Computed values

RPBE gives the (111) surface of HfRh3 [Pm-3m] (9.1 Å film) (remark: doubtful: it includes the strain energy of another functional's geometry) a surface energy per unit area of 1.97 J m⁻².

r2SCAN meta-GGA gives TaNb2CN2 (010) [Immm, No. 71] (8.8 Å thick) (remark: doubtful: it includes the strain energy of another functional's geometry) a surface energy per unit area of 1.18 J m⁻².

PW91 gives HfSi (10-10) [P63/mmc, No. 194] (9.6 Å thick) a surface energy per unit area of 1.40 J m⁻².

DFT (PBEsol) predicts that NbW2 (100) [I4/mmm, No. 139] (4.8 Å thick) (remark: doubtful: it includes the strain energy of another functional's geometry) has a surface energy per unit area of 3.86 J m⁻².

DFT (PBEsol) gives M'-type YTaO4 (010) (10.8 Å thick) a surface energy per unit area of 0.74 J m⁻².

DFT (PBEsol) gives LiScO2 (001) [P41212, No. 92] (6.6 Å thick) a surface energy per unit area of 1.26 J m⁻².

MEAM (force field) gives CoNiAl2 (100) [P21, No. 4] (9.2 Å thick) a surface energy per unit area of 1.53 J m⁻².

SevenNet-l3i5 (machine-learned potential) gives stage-1 LiC6 (10-10) (7.5 Å thick) a surface energy per unit area of 2.78 J m⁻².

r2SCAN meta-GGA gives Ca2VN3 (001) [C2/c, No. 15] (5.7 Å thick) a surface energy per unit area of 1.21 J m⁻².

EAM (force field) predicts that the (111) surface of Co [Fm-3m] (12.2 Å film) has a surface energy per unit area of 2.33 J m⁻². In the lab, Co (Fm-3m) shows a mean surface energy of 2.282 J/m² (high temperature, near melting point).

r2SCAN meta-GGA gives the (11-20) surface of 1T-NiTe2 [P-3m1] (9.7 Å film) (remark: doubtful: it includes the strain energy of another functional's geometry) a surface energy per unit area of 0.58 J m⁻².

DFT (PBE) gives Li2PdH4 (101) [I4/mmm, No. 139] (14.7 Å thick) a surface energy per unit area of 0.19 J m⁻².

PBE+rVV10L predicts that In2SbBi (11-20) [R3m, No. 160] (9.5 Å thick) (remark: doubtful: it includes the strain energy of another functional's geometry) has a surface energy per unit area of 0.39 J m⁻².

DFT (PBEsol) predicts that EuGeN2 (11-20) [P3m1, No. 156] (3.5 Å thick) has a surface energy per unit area of 0.42 J m⁻².

DFT-LDA gives the (001) surface of AgTcO4 [I41/a] (11.1 Å film) a surface energy per unit area of 0.39 J m⁻².

DFT (PBEsol) gives TaNb3 (110) [Fm-3m, No. 225] (11.7 Å thick) (remark: doubtful: it includes the strain energy of another functional's geometry) a surface energy per unit area of 2.40 J m⁻².

DFT (PBEsol) predicts that the (11-20) surface of Si2CGe [R3m] (6.9 Å film) (remark: doubtful: it includes the strain energy of another functional's geometry) has a surface energy per unit area of 0.74 J m⁻².

PET-MAD-S 1.6 (machine-learned potential) gives Ga3P2Sb (11-20) [P3m1, No. 156] (6.0 Å thick) a surface energy per unit area of 0.68 J m⁻².

AM05 predicts that the (110) surface of rock-salt ScN [Fm-3m] (6.3 Å film) (remark: doubtful: it includes the strain energy of another functional's geometry) has a surface energy per unit area of 2.77 J m⁻².

DFT (PBE) gives orthorhombic TiNiSi (010) (7.3 Å thick) a surface energy per unit area of 2.53 J m⁻².

PBE+D3 predicts that InGaAlSb3 (11-20) [P3m1, No. 156] (6.7 Å thick) (remark: doubtful: it includes the strain energy of another functional's geometry) has a surface energy per unit area of 0.62 J m⁻².

DFT (PBE) gives the (100) surface of CdHg4S5 [I-4m2] (8.5 Å film) a surface energy per unit area of 0.19 J m⁻².

PBE+rVV10L gives TaNbO5 (100) [Pmn21, No. 31] (5.8 Å thick) (remark: doubtful: it includes the strain energy of another functional's geometry) a surface energy per unit area of 0.77 J m⁻².

DFT (PBE) gives the (010) surface of Al4As3Sb [Cm] (6.2 Å film) a surface energy per unit area of 0.67 J m⁻².